Simulation summary

compound	space group	case	theory	result
chalcopyrite ZnSiAs₂	I-42d, no. 122	at 2 GPa	r2SCAN	lowest zone-centre optic mode frequency (negative when imaginary) 79.12 cm-1
mercury gallium bromide HgGaBr₄	P-1, no. 2	fixed HgGaCl₄ cell	r2SCAN+D3(BJ)	lowest zone-centre optic mode frequency (negative when imaginary) 25.77 cm-1
Pb₂Ag₄S₂Te₃Se	P1, no. 1	-	PBEsol	lowest zone-centre optic mode frequency (negative when imaginary) 19.65 cm-1
Pt-Ni compound Pt₇Ni	Fm-3m, no. 225	+2% biaxial strain parallel to (001), zero out-of-plane strain	r2SCAN	lowest zone-centre optic mode frequency (negative when imaginary) 70.05 cm-1
Zn₃BeSe₂STe	Cm, no. 8	-	PET-MAD-S 1.6 (machine-learned potential)	lowest zone-centre optic mode frequency (negative when imaginary) 73.34 cm-1
barium zirconium titanium oxide Ba₂ZrTiO₆	Fm-3m, no. 225	+0.75% uniaxial strain parallel to [111]	PBEsol	lowest zone-centre optic mode frequency (negative when imaginary) 107.3 cm-1; mean high-frequency relative permittivity 5.674; zero-frequency electronic refractive index (directional average) 2.382; birefringence (ne − no) 0.006
titanium platinum tin silicide Ti₄Pt₄Sn₃Si	Amm2, no. 38	-	r2SCAN	lowest zone-centre optic mode frequency (negative when imaginary) 80.85 cm-1; direction-averaged lattice contribution to the thermal conductivity at 300 K 12.50 W m⁻¹ K⁻¹; κl,avg (300 K, no isotope scattering) 12.68 W m⁻¹ K⁻¹
Sr3PbSe4	P4/mmm	+1% biaxial strain in the (001) plane	PBEsol	lowest zone-centre optic mode frequency (negative when imaginary) 28.37 cm-1
TiVSi₂C₄	P3m1, no. 156	fixed WTiSi₂C₄ cell	MACE-MPA-0 (machine-learned potential)	lowest zone-centre optic mode frequency (negative when imaginary) 82.04 cm-1
Sc2AlN3	I4/mmm	+2.25% uniaxial strain along [001], other dimensions held	GAM	lowest zone-centre optic mode frequency (negative when imaginary) -81.78 cm-1
Zn-Ag-Au compound Zn₈AgAu	P2/m, no. 10	fixed Ni₈AgAu cell	r2SCAN	lowest zone-centre optic mode frequency (negative when imaginary) 61.70 cm-1
α-VSr₂O₄	-	(100) biaxial strain, ε = +0.8%	r2SCAN	lowest zone-centre optic mode frequency (negative when imaginary) 123.7 cm-1
barium lanthanum niobium oxide Ba₂LaNbO₆	R-3, no. 148	(0001) biaxial strain, ε = -1.6%	r2SCAN	lowest zone-centre optic mode frequency (negative when imaginary) -52.52 cm-1; mean high-frequency relative permittivity 4.489; zero-frequency electronic refractive index (directional average) 2.119; birefringence (ne − no) -0.023
Nb-Ag-Co-Ni compound NbAgCo₃Ni	R3m, no. 160	(0001) biaxial strain, ε = -0.75%	CHGNet 0.3.0 (machine-learned potential)	lowest zone-centre optic mode frequency (negative when imaginary) -78.87 cm-1
calcium strontium tungsten oxide Ca₂SrWO₆	C2/m, no. 12	-	r2SCAN+D3(BJ)	lowest zone-centre optic mode frequency (negative when imaginary) -33.09 cm-1; mean high-frequency relative permittivity 3.972; zero-frequency electronic refractive index (directional average) 1.993
antiperovskite Ca3SnO	Pm-3m	+1.5% biaxial strain in the (110) plane	HSE06	lowest zone-centre optic mode frequency (negative when imaginary) 103.5 cm-1
ScMoN3	Ama2	+4.5% biaxial strain in the (100) plane, other dimensions held	r2SCAN	lowest zone-centre optic mode frequency (negative when imaginary) -134.3 cm-1
PdSiF₆	R-3m, no. 166	-	PET-MAD-S 1.6 (machine-learned potential)	lowest zone-centre optic mode frequency (negative when imaginary) -168.7 cm-1
titanium indium boride Ti₂InB₆	R-3m, no. 166	-	r2SCAN	lowest zone-centre optic mode frequency (negative when imaginary) 162.7 cm-1
W-Ru compound WRu₅	P-62m, no. 189	-	r2SCAN	lowest zone-centre optic mode frequency (negative when imaginary) 137.8 cm-1
Zn₂Sn₂AsBiSb₂	C2, no. 5	-	PBEsol	lowest zone-centre optic mode frequency (negative when imaginary) 38.95 cm-1
Pt₂HfS₃Se₃	P3m1, no. 156	-	rVV10	lowest zone-centre optic mode frequency (negative when imaginary) 23.71 cm-1
gadolinium carbide Gd₃C	Immm, no. 71	-	PBEsol	lowest zone-centre optic mode frequency (negative when imaginary) 80.99 cm-1
barium zinc oxide Ba₂ZnO₃	Pnma, no. 62	-	PBEsol	lowest zone-centre optic mode frequency (negative when imaginary) 50.40 cm-1; mean high-frequency relative permittivity 4.552; zero-frequency electronic refractive index (directional average) 2.134